First-principles data

Calculations on ordered Hf0.5Zr0.5RuSb (P-4m2) ([110] axis strained uniaxially by +1.2%) with r2SCAN yield a lowest optical phonon frequency at Γ (imaginary shown as negative) of 86.33 1/cm.